Calculated properties

When CrFe₂GaN (C2/m) is calculated with r²SCAN, the cell volume per atom is 11.6 A^3/atom. We ran r²SCAN on IrPdPt (C2/m) and found that its cell volume per atom is 14.7 A^3/atom.